First-principles data

r2SCAN+rVV10 predicts that niobium palladium telluride (NbPd₂Te₃) (#11) has a magnetic moment per atom of 0.00 Bohr magnetons per atom.

r2SCAN gives intermetallic HfNb₂Mo (#216) a magnetic moment per atom of 0.00 Bohr magnetons per atom.

r2SCAN gives cesium vanadium chloride (Cs₂VCl₆) (#225) a magnetic moment per atom of 0.00 Bohr magnetons per atom.

r2SCAN+rVV10 gives Hf2Sb3Te (Cm) a magnetic moment per atom of 0.00 Bohr magnetons per atom.

r2SCAN predicts that intermetallic Sc₂PdAl (#225) has a magnetic moment per atom of 0.00 Bohr magnetons per atom.

r2SCAN gives niobium vanadium boride (NbV₂B₄) (#71) a magnetic moment per atom of 0.00 Bohr magnetons per atom.

r2SCAN gives AuPb3 (I-42m) a magnetic moment per atom of 0.00 Bohr magnetons per atom.

r2SCAN predicts that lithium vanadium sulfide (Li₃VS₄) (#215) has a magnetic moment per atom of 0.00 Bohr magnetons per atom.